First-principles data

With r2SCAN+rVV10, we obtain for La2O2Se (I4/mmm) a K0 of 78 GPa.
Calculations on Mn4Ga3Ge (R3) with r2SCAN yield a net magnetization of 0.0 μ_B/atom.
With HSE06, we obtain for Mg7Si2Sb2 (Cmm2) a computed minimum vertical gap between the valence and conduction bands of 0.61 eV.
Calculations on AgAu2BiO (P1) with r2SCAN+rVV10 yield a net magnetization of 0.0 μ_B/atom.